Computed values

With LAK ΔSCF on r2SCAN geometries, we obtain for a Ga atom (neighbours O at 1.82, 1.84 and 1.88 Å; H at 1.63 Å; nearest metal In at 2.89 Å; 1.63 Å from the defect) at interstitial H (charge -1; as H on metal; nearest metals Ga at 1.6 Å, In at 2.1 Å, Zn at 2.6 Å, Zn at 3.2 Å and Zn at 3.3 Å) in amorphous InGaZnO4 (cooled at 3 K/ps) (remark: not checked against measurements; a learned potential made the glass; usually not the lowest form at this charge; includes a lasting rearrangement of the glass; without the cell's charged background, about 0.2 eV higher per unit of positive charge) a core-level Ga 2p binding-energy shift (relative to its element's mean in the defect-free film) of -0.09 eV.